Calculated properties

compound; case; theory; remark; net Bader charge on the reacting Ga atom at the saddle point [e]; net Bader charge on the reacting F atom at the saddle point [e]; net Bader charge on the reacting Si atom at the saddle point [e]; net Bader charge on the reacting Cl atom at the saddle point [e]
fluorinated (010)-oriented beta-phase Ga2O3, fluorine areal density 11.6×10¹⁴ cm⁻²; ligand transfer F* + SiHCl(CH3)2 → Cl* + SiHF(CH3)2, which hands Cl to a top Ga atom (originally bonded to 3 F and 2 O), 1.37 nm² cell; r²SCAN+rVV10; the surface is metastable, as it has a lower form; 2.04; -0.84; 2.91; -0.59